First-principles data

| Crystal | Space group | System | Functional | Distance between the Al-As neighbours that the load stretches most (at 0% tensile strain) [Å] | Distance between the Al-As neighbours that the load stretches most (at 1% tensile strain) [Å] | Distance between the Al-As neighbours that the load stretches most (at 2.5% tensile strain) [Å] | Distance between the Al-As neighbours that the load stretches most (at 5% tensile strain) [Å] | Distance between the Al-As neighbours that the load stretches most (at 7.5% tensile strain) [Å] | Distance between the Al-As neighbours that the load stretches most (at 10% tensile strain) [Å] |
|---|---|---|---|---|---|---|---|---|---|
| aluminum arsenide | F4̄3m | under a constant hydrostatic pressure of 8 GPa, in tension along [100], other stresses relaxed, stress and strain counted from the hydrostatic state | r²SCAN | 2.387 | 2.389 | 2.392 | 2.399 | 2.408 | 2.418 |